crystal & symmetry & expt. & theory & calculated VBM–CBM gap [eV] \\
\hline
intermetallic ScAl$_2$ & P6/mmm & ScAl2 (C15 (Cu2Mg type), Fd-3m): band gap = 0 eV (a metal, no gap) & AM05 & 0.00 \\